First-principles data

Calculations on Al-site Ga in alpha-Al<sub>2</sub>O<sub>3</sub> (R-3c) (charge -1, spin 1/2, about C3 symmetry, nucleus: Al with 6 O at 1.85 to 1.99 Å, 4.92 Å from the atom with the most spin, mean of 3 alike) with r2SCAN on HSE06 geometries (remark: this charge is never the stable one) yield a ²⁷Al nuclear quadrupole coupling constant (NQCC) of 2.13 MHz and a local spin population from Voronoi analysis of 0.001 electrons. With DD-PBE0 on HSE06 geometries, we obtain for Ge on N's site in wurtzite AlN (P63mc) (charge +1, spin 1, about Cs symmetry, nucleus: Al with 3 N at 1.86 to 1.88 Å and 1 Ge at 2.28 Å, 2.28 Å from the atom with the most spin) (remark: the sign means little, as η is near 1) a ²⁷Al nuclear quadrupole coupling constant (NQCC) of -4.76 MHz.